First-principles data

Formula	Space group	Case	Theory	Remark	Result
Cd3HgO4	P4/mmm	on the lattice of MnCd3O4	PBE+U	-	density of states N(E) averaged over approximately E$_F$ ± 0.4 eV 0.084 states/eV per atom
SnGe3Se3Te	Pm	+1.8% shear strain between [100] and [010]	HSE06@PBE	-	calculated band gap 0.65 eV
hexagonal MoPb$_2$	P6$_2$22	-	DFT-LDA	doubtful: it includes the strain energy of another functional's geometry	E$_f$ 0.62 eV/atom
L12 Fe$_3$Ge	-	-	DFT (PBEsol)	-	lowest Γ-point phonon frequency excluding acoustic modes (imaginary reported as negative) 172.6 cm⁻¹